DFT results

Within r2SCAN, monoclinic TaNbAl₆ (C2/m, No. 12) is found to have a D(E) averaged from about 0.2 eV below to about 0.2 eV above EF of 0.122 states/eV per atom.